r²SCAN+rVV10 run on glassy Ta₂O₅-SiO₂ (36.1 mol% SiO₂, balance Ta₂O₅) (remark: a learned potential made the glass) finished: clamped-ion relative permittivity = 3.82, εs = 16.4
r²SCAN+rVV10 run on glassy ZnO-SnO₂-Ga₂O₃ (31.8 mol% SnO₂ and 2.6 mol% Ga₂O₃, balance ZnO) (remark: a learned potential made the glass) finished: clamped-ion relative permittivity = 4.27, εs = 14.3
r²SCAN+rVV10 run on glassy Se₇₅Sb₁₃As₆Ge₆ (remark: a learned potential made the glass) finished: clamped-ion relative permittivity = 8.35, εs = 14.1
r²SCAN+rVV10 run on glassy Sb₀.₅S₀.₅ (remark: a learned potential made the glass) finished: clamped-ion relative permittivity = 10.5, εs = 25.2